{"compound": "As dangling bond, one As, one Ga and one In backbond, near the Al2O3/In0.5Ga0.5As(001) interface with As-terminated In0.5Ga0.5As", "system": "1.4 Å into the In0.5Ga0.5As from interface 2, the lower As-terminated (001) face of In0.5Ga0.5As against Al2O3, total charge 0, reaction: among the atoms of As• + HCl, a step that breaks As-H and forms As-H", "method": "r2SCAN", "remark": "one path at one site in one model; a more direct path may be much lower; not checked against measurements", "energy of the transition state with respect to the neutral dangling bond plus free HCl [eV]": 0.61}